a-InGaZnO4 cooled at a rate of 3 × 10¹² K/s, O atom (neighbours Ga at 1.81 Å (which has 4 O), Zn at 1.95 Å (4 O), In at 2.19 Å (6 O); H at 2.20 Å; 2.2 Å from the defect) at interstitial H (charge 0; as H on metal; nearest metals Zn at 1.7 Å, Ga at 2.1 Å, Zn at 2.8 Å, Ga at 3.2 Å and In at 3.4 Å) by r2SCAN (remark: a learned potential made the glass; this form is never the stable one in HSE06) => isotropic component of the ¹⁷O hyperfine tensor -33.8 MHz, ¹⁷O hyperfine coupling Axx (smallest-magnitude principal value) -16.3 MHz, ¹⁷O hyperfine principal value (intermediate in magnitude) -16.5 MHz, largest-magnitude principal value of the ¹⁷O hyperfine tensor -68.5 MHz
amorphous 2:1:1 indium-gallium-zinc oxide, O atom (neighbours In at 2.11 Å (which has 4 O), In at 2.16 Å (5 O), In at 2.25 Å (6 O), In at 2.33 Å (6 O); 2.88 Å from the defect) at interstitial H (charge 0; as H on metal; nearest metals In at 1.9 Å, Ga at 2.5 Å, In at 3.0 Å, Zn at 3.2 Å and In at 3.3 Å) by HSE06 on r²SCAN geometries (remark: a learned potential made the glass; the structure isn't a minimum in HSE06; this form is never the stable one in HSE06) => isotropic component of the ¹⁷O hyperfine tensor -8.0 MHz, ¹⁷O hyperfine coupling Axx (smallest-magnitude principal value) 8.2 MHz, ¹⁷O hyperfine principal value (intermediate in magnitude) 8.5 MHz, largest-magnitude principal value of the ¹⁷O hyperfine tensor -40.6 MHz